Calculated properties

When SiMe3(NEt2) adsorbed on amorphous SiO2 with 4.1 OH per nm² (adsorbed as the whole molecule, 0.69 per square nanometre) is calculated with HSE06-D3//r2SCAN+rVV10 (remark: the same calculation in r2SCAN+rVV10 missed its lab check; one small patch, and a learned potential made the glass; the surface is metastable, as it has a lower form; at best metastable, as a reacted form is lower in r2SCAN+rVV10), the E_slab+ads − E_slab − E_ads,free is -1.12 eV.